Calculated properties

Q: What does GW (G0W0@PBE) give for t-hafnium(IV) oxide?
A: The calculated band-gap energy is 6.16 eV.
As measured, HfO2 (phase not stated) has a band gap of 6.0 eV.

Task: estimate the r²SCAN result for Ba3WO6 (tribarium tungstate) (No. 148) (biaxially strained by +0.8% in the (0001) plane).
Answer: (0001) out-of-plane strain -1.011 %